Simulation summary

According to LAK on r²SCAN geometries, an O atom (bonded to 2 In and 2 Zn at 2.00 to 2.18 Å) in am-InGaZnO$_{4}$ (quenched structure 7, no defects) (remark: such values missed their lab check; a learned potential made the glass; the sign means little, as η is near 1) has an electric quadrupole coupling constant C_Q of the O-17 nucleus of 3.29 MHz.